{"compound": "ZrAs2Se5", "space_group": "P-1", "method": "r2SCAN+rVV10", "volume [A^3/atom]": 27.6}
{"compound": "BaNi2Fe2N4", "space_group": "Pm", "method": "r²SCAN", "volume [A^3/atom]": 12.9}
{"compound": "Nb2Fe3Co", "space_group": "R-3m", "method": "r²SCAN", "volume [A^3/atom]": 13.6}
{"compound": "CoMoSe4", "space_group": "P-3m1", "method": "r2SCAN+rVV10", "volume [A^3/atom]": 19.9}
{"compound": "BaPd3Si5", "space_group": "C2/m", "method": "r²SCAN", "volume [A^3/atom]": 19.3}
{"compound": "titanite-type MnSi2O5", "method": "r2SCAN+U", "volume [A^3/atom]": 9.7}
{"compound": "Co2Mn3SiO10(OH)2", "space_group": "Pm", "method": "r2SCAN+rVV10", "volume [A^3/atom]": 8.0}
{"compound": "Al2Ge", "space_group": "Cmcm", "method": "r²SCAN", "volume [A^3/atom]": 18.8}
{"compound": "Ca2SnSiTe6", "space_group": "C2/m", "method": "r²SCAN", "volume [A^3/atom]": 36.3}
{"compound": "Pd8Si", "space_group": "Pbcm", "method": "r²SCAN", "volume [A^3/atom]": 14.8}
{"compound": "Zr2(PO2F2)2(PO3F)(PO4)F", "space_group": "P21/m", "method": "r2SCAN+rVV10", "volume [A^3/atom]": 16.0}
{"compound": "BaSnRuO5", "space_group": "Pbam", "method": "r²SCAN", "volume [A^3/atom]": 14.8}